Computed values

compound & symmetry & functional & enthalpy of formation [eV/atom] \\
\hline
TiAuZnAl & Pmmm & DFT-r2SCAN & -0.41 \\
Y$_{8}$Cu$_{2}$S & C2/m & DFT-r2SCAN & -0.46 \\
La2InAl & Imm2 & DFT-r2SCAN & -0.53 \\
C11H9NO4 & P-1 & r2SCAN+rVV10 & -0.37 \\
CrTaO$_{4}$ & P2$_{1}$/c & r2SCAN+U & -2.86 \\
Li$_{2}$BiMnS$_{4}$ & P2/m & DFT-r2SCAN & -0.93 \\
ordered BaBr$_{1.5}$Cl$_{0.5}$ & P-4m2 & r2SCAN+rVV10 & -2.64 \\
Fe$_{2}$CoSn$_{3}$ & Cmmm & DFT-r2SCAN & 0.09 \\